DFT results

Co3In2Bi2 (C2/m) by r²SCAN -> mean distance from the Co site to its first shell of neighbours 2.751 Å